Simulation summary

HISS gives hafnium substituting for zirconium in ZrMoO4 (zirconium molybdenum oxide) (#141) (1 out of 4) a calculated width of the largest electronic gap close to EF of 4.094 eV, a calculated energy separation between the highest filled and lowest empty states of 4.094 eV, a net μ_spin per cell of 8 μB and a max. atomic spin moment ms of 1.471 μB.
HSE12 predicts that YMnAlS4 (Imma) (remark: not the ground state) has a calculated width of the largest electronic gap close to EF of 1.388 eV, a calculated energy separation between the highest filled and lowest empty states of 1.388 eV and a max. atomic spin moment ms of 4.618 μB.
DFT-LDA gives MgGe2O5 (#15) a calculated width of the largest electronic gap close to EF of 2.438 eV and a calculated energy separation between the highest filled and lowest empty states of 2.438 eV.
HSE06 hybrid DFT gives a neutral As vacancy (4-fold site) in Al3B3P4As2 (Cm) (48-atom cell) a calculated width of the largest electronic gap close to EF of 0.947 eV, a calculated energy separation between the highest filled and lowest empty states of 0.947 eV, a net μ_spin per cell of 1 μB and a max. atomic spin moment ms of 0.300 μB.
HSE06 hybrid DFT gives a neutral Sr interstitial in Sr3MoO6 (R-3) (40-atom cell) a calculated width of the largest electronic gap close to EF of 2.217 eV, a calculated energy separation between the highest filled and lowest empty states of 1.619 eV, a net μ_spin per cell of 2 μB and a max. atomic spin moment ms of 0.562 μB.
HSE06 hybrid DFT gives MgB2C2 (Pnnm) a calculated width of the largest electronic gap close to EF of 2.251 eV and a calculated energy separation between the highest filled and lowest empty states of 2.251 eV.
HISS predicts that phosphorus substituting for oxygen (4-fold site) in LaSbO4 (#15) (1 out of 16) (remark: doubtful) has a calculated width of the largest electronic gap close to EF of 2.011 eV.
GW (G0W0 from r2SCAN) gives stibnite Sb2S3 (Pnma) a calculated width of the largest electronic gap close to EF of 1.745 eV and a calculated energy separation between the highest filled and lowest empty states of 1.745 eV. When Sb2S3 (Pnma) is measured, the band gap is 1.7 eV (orthorhombic, 300 K).
ωB97X predicts that neutral antisite molybdenum on the tungsten sublattice in Mo2WS5Te (#156) (63-site supercell) has a calculated width of the largest electronic gap close to EF of 4.039 eV and a calculated energy separation between the highest filled and lowest empty states of 4.039 eV.
rVV10 predicts that phosphorus substituting for tellurium (site 4 of 4) in Mo3WS4Te4 (#8) (1 out of 16) has a calculated width of the largest electronic gap close to EF of 0.247 eV and a calculated energy separation between the highest filled and lowest empty states of 0.000 eV.
DFT-LDA predicts that a neutral O vacancy (site 5 of 8) in Cd4Sn5GeO16 (P-1) (26-atom cell) has a calculated width of the largest electronic gap close to EF of 0.878 eV and a calculated energy separation between the highest filled and lowest empty states of 0.878 eV.
BEEF-vdW gives niobium substituting for molybdenum (site 2 of 4) in Mo4SSeTe6 (#1) (1 out of 16) a calculated width of the largest electronic gap close to EF of 0.305 eV and a calculated energy separation between the highest filled and lowest empty states of 0.000 eV.
HSE06 hybrid DFT predicts that Ba2ThAg2Se5 (barium thorium silver selenide) (#12) has a calculated width of the largest electronic gap close to EF of 1.794 eV and a calculated energy separation between the highest filled and lowest empty states of 1.794 eV.
DFT (PBEsol) gives chromium substituting for vanadium in zircon-type VBiO4 (1 out of 6) (remark: doubtful) a calculated width of the largest electronic gap close to EF of 1.821 eV.
CAM-B3LYP predicts that iodine substituting for sulfur (next to 3 Cd and 1 Mn) in Cd4MnS5 (cadmium manganese sulfide) (#82) (1 out of 15) (remark: doubtful: the moment doesn't fit the electron count, so bands are partly filled on this k-mesh) has a calculated width of the largest electronic gap close to EF of 2.663 eV, a calculated energy separation between the highest filled and lowest empty states of 0.000 eV, a net μ_spin per cell of 14.25 μB and a max. atomic spin moment ms of 4.448 μB.
HSE06 hybrid DFT gives MoVTe4 (P-3m1) a calculated width of the largest electronic gap close to EF of 0.452 eV, a calculated energy separation between the highest filled and lowest empty states of 0.452 eV and a max. atomic spin moment ms of 1.492 μB.